Crystal	Symmetry	System	Method	Result
Al₂Cu	No. 140	pair of substitutional titanium (replacing aluminum) and interstitial hydrogen atoms, θ phase structure, 96-site supercell, 1.83 Å apart, sharing 3 host neighbours, H beside 3 Al	DFT-r2SCAN	d_min(H-Al) 1.88 Å
AlV₂C	No. 194	H interstitial, another low site, H next to 3 Al and 2 V, 1.67 Å from the nearest ideal Al site	DFT-r2SCAN	d_min(H-Al) 1.87 Å; d_min(H-V) 1.94 Å
Al	No. 225	pair of substitutional molybdenum (replacing aluminum) and interstitial hydrogen atoms, 108-site supercell, 3.40 Å apart, sharing 2 host neighbours, H beside 4 Al	DFT-r2SCAN	d_min(H-Al) 1.81 Å
AlTi₂N	No. 194	H interstitial, most stable site without zero-point energy, H next to 1 Al and 3 Ti	DFT-r2SCAN	d_min(H-Al) 1.70 Å; d_min(H-Ti) 1.87 Å; separation of the hydrogen atom from the closest ideal H-neighboring aluminum lattice site 1.55 Å
H at the asymmetric 35.4° grain boundary (1 -4 1)/(-11 -4 5) (Σ27) in L12 Al3Sc	-	lowest arrangement found, 1.88 solute atoms per nm²	DFT-r2SCAN	minimum H–Al separation 1.75 Å; average Voronoi volume per H solute atom 12.8 Å³
Al₃Ni₂	No. 164	H bound to the Ni vacancy, H next to 2 Al	DFT-r2SCAN	d_min(H-Al) 1.71 Å; off-center displacement of H from the vacancy at the nearest ideal Ni site 1.01 Å
AlTi₂C	No. 194	H interstitial, most stable site, H next to 1 Al and 3 Ti	DFT-r2SCAN	d_min(H-Al) 1.70 Å; d_min(H-Ti) 1.92 Å; separation of the hydrogen atom from the closest ideal H-neighboring aluminum lattice site 1.56 Å
AlTa₂C	No. 194	H interstitial, most stable site, H next to 3 Al and 2 Ta	DFT-r2SCAN	d_min(H-Al) 2.01 Å; d_min(H-Ta) 2.17 Å; separation of the hydrogen atom from the closest ideal H-neighboring aluminum lattice site 1.78 Å